Calculated properties

Compound, Symmetry, System, Theory, Remark, Result
amorphous Al2O3 on an amorphous In3GaZn2O8 substrate, -, "O atom (bonded to 1 Ga at 1.88 Å, 2 Zn at 1.95 to 2.05 Å and 1 In at 2.31 Å; 5.3 Å from the defect's centre; 6.9 Å into the amorphous In3GaZn2O8 from the interface) at an O vacancy with added 2 F (charge 0; 6.6 Å into the amorphous In3GaZn2O8 from the interface) in a stack", r2SCAN ΔSCF on HSE06 geometries, atoms' shifts narrowly missed their lab check; one small model of the interface; includes a wider rearrangement of the stack, O 1s binding energy shift with respect to the same atom without the defect 0.66 eV
polar orthorhombic (Pca21) ZrO2 with Gd on 6.25% of the cation sites and compensating vacancies on 1.56% of the O sites, -, "(001) thin film under -1% epitaxial strain, equal biaxial, one Zr30Gd2O63 SQS supercell, single-domain, Cartesian 1 along the longest lattice vector of the polar cell, 3 along +P with fluorite as the zero of polarization", r2SCAN+rVV10, not checked against measurements; functionals disagree widely, "clamped-film piezoelectric coefficient d33,f along the film normal -2.20 pm/V"
SiO2/Si3N4 interface model 2, -, N atom (bonded to 3 Si at 1.68 to 1.73 Å; 6.8 Å into the amorphous Si3N4 from the interface) in a stack, HSE, one small model of the interface, q_IAO(N) in the ground state -1.14 e
"TiBr4* dissociation to TiBr3* + Br* over Cl-precovered (10.3 nm⁻²), Si-terminated C54-TiSi2(111)", -, supercell area of 1.36 nm², rev-vdW-DF2, "this method missed its lab check on clean surfaces' barriers; the surface itself rearranges; the layer rearranges into a lower form than its reference; it may split as it lands; the layer has a lower arrangement that the search missed; the saddle has no imaginary mode on a rigid slab; counts from the reactant's rearranged layer; the top may be too high, as its layer is in a higher form than the reactant's; may include a further rebuilding of the surface", reaction barrier measured from the adsorbed reactant 0.98 eV
InGaZnO4, P2/m, "interstitial F next to interstitial H, Ga and Zn ordered in rows, charge +1, spin 1/2, about C1 symmetry, nucleus: Ga with 4 O at 1.81 to 1.86 Å, 2.6 Å from the atom with the most spin", PBEsol on HSE06 geometries, "a lower, rearranged state exists", ⁶⁹Ga quadrupole coupling constant 16.7 MHz; net spin within the atom's Voronoi cell -0.003 electrons
"Ir(111)-(2×2)-O (θ = 1/4, fcc sites)", -, "C atom (bonded to O and 2 C, and to O of the surface) of intact adsorbed acetylacetone (enol), adsorption density 0.98 nm⁻²", r2SCAN on r2SCAN+rVV10 geometries, a bond of the surface opens, "atoms-in-molecules (AIM) charge on C in the ground state 1.01 e; Bader charge on C in the core-hole state, including the charge of the hole -0.05 e; gain in QTAIM electron population of the adsorbate due to the core hole (exaggerates the charge transfer) 1.10"
adlayer of atomic I on Ni-terminated δ-Ni2Si(100) (axes b < a < c), -, supercell area of 1.05 nm², r2SCAN+rVV10//rev-vdW-DF2, "not checked against measurements; at best metastable in rev-vdW-DF2; a forced packing, past saturation", "mean formation energy per adsorbate at 8.6 per nm², against I2(g) -1.11 eV"
amorphous In-Ga-Zn oxide (In:Ga:Zn = 2:3:1), -, "O atom (neighbours Ga at 1.91 Å (which has 3 O), Zn at 1.99 Å (4 O), In at 2.09 Å (5 O), Zn at 2.10 Å (5 O); 2.51 Å from the defect) at an O vacancy (charge +1; the missing O was bonded to 1 In and 2 Ga; nearest metals Ga at 1.8 Å, Ga at 2.0 Å, In at 2.3 Å, Ga at 3.4 Å and Zn at 3.6 Å)", r²SCAN, a learned potential made the glass; this form is never the stable one in HSE06, N_s↑ − N_s↓ in the atom's PAW sphere 0.009 electrons; p spin population ρ_p inside the atom's PAW sphere 0.064 electrons
O_i in a-In-Ga-Zn-O (In:Ga:Zn = 3:2:1), -, "at a site where it rests at charge 0 as a peroxide ion, with O bonded to Ga at 1.93 Å, In at 2.28 Å, and O bonded to In at 2.25 Å", HISS, "a learned potential made the glass; not checked against measurements, and a related check on crystals missed; a single hole may be bound too weakly; one site in one model; includes a lasting rearrangement of the glass; a lower form of another sort isn't counted", (0/-) thermodynamic transition level below the conduction band edge 0.27 eV; (0/-) thermodynamic transition level above the valence band edge 3.17 eV
"HfO2(-111) (monoclinic, hydroxylated, 2.3 terminal OH nm⁻² + 2.3 bridging OH nm⁻²)", -, "C atom (in C8H13HfO; bonded to 3 H and Hf, and to Hf of the surface) of the adsorbed product of the step O-H* + Hf(MeCp)2Me(OMe) → O-Hf(MeCp)Me(OMe)* + MeCpH, adsorption density 0.76 nm⁻²", r2SCAN+rVV10, the product may have lower forms, shortest C–H bond length 1.09 angstrom; longest C-H bond distance 1.10 angstrom; C-Hf bond distance 2.32 angstrom; C–Hf(surf) bond length 2.65 angstrom; height above the topmost non-hydrogen atom of the adsorbate-free surface 0.8 angstrom
4H-silicon carbide, -, "Va_Si-Cl_C, 4H host, complex of charge -1 spanning the Si site (4 C atoms 1.88–1.89 Å away) and the C site (4 Si atoms 1.88–1.90 Å away)", r²SCAN, -, average partial charge from Bader analysis of 3 carbon atoms 2.4 Å away from the defect center -2.62 e; average partial charge from Bader analysis of 3 silicon atoms 2.7 Å away from the defect center 2.68 e; net atomic charge from Bader analysis for one C atom 3.0 Å from the center of the defect -2.73 e; average partial charge from Bader analysis of 6 silicon atoms 3.2 Å away from the defect center 2.74 e; average partial charge from Bader analysis of 3 silicon atoms 3.7 Å away from the defect center 2.75 e
bare (111) face of platinum, -, "full inhibitor layer of butanethiol (bound by BuSH → C4H9S* + ½ H2), lateral cell area 1.67 nm², 5.4 molecules per square nanometre", r2SCAN+rVV10, -, "mean S-Pt bond length to the surface 2.38 angstrom; mean Bader charge summed over the atoms of a molecule's largest adsorbed fragment -0.05 e; change in cell dipole moment relative to the uninhibited surface, positive with the positive end outward 2.22 e Å"
Si(001)-(2×1) surface terminated with hydrogen except at the reaction site, -, "band of the Ge-H stretch of GeH bonded to Ge and two Si (2 modes per cell) at the reacting site after the step Cl* + H* → HCl(g) (with one atom from each of two neighbouring top atoms that aren't dimerised (GeH-Cl and GeH-H); each site atom also has an outer H), 2.4 nm² surface cell", GGA-PBEsol, "not checked against measurements; the product may have lower forms; rough, from few k-points", "integrated IR absorption intensity per cell, summed over both in-plane polarisations 76 km/mol"
the gas-phase dissociative electron attachment e⁻ + GaHBr → GaH⁻ + Br, -, -, CCSD(T)//ωB97X-D3(BJ), not checked against measurements, thermochemical onset at 0 K 2.16 eV
gaseous RhCp(CO)(SMe2), -, name: carbonyl(cyclopentadienyl)(dimethyl sulfide)rhodium, ωB97M-V without VV10//ωB97X-D3(BJ), -, μ_tot 2.85 D
wurtzite AlN, P63mc, "Zn on Al's site next to a vacancy of Al, in the lowest form on its migration path", GGA-PBEsol, the pair may not be bound; a rival form or path lies close; not checked against measurements, "minimum eigenvalue of the elastic dipole tensor P(q = -4), electron chemical potential at the VBM (positive for a defect that expands the host) -13.0 eV; intermediate principal double-force moment of the defect (elastic dipole, positive = expansive), charge -4, Fermi level at the top of the valence band 31.0 eV; highest principal component of the elastic dipole tensor, P_max (charge state -4, Fermi level at the valence band maximum, positive for expansion of the host) 31.1 eV"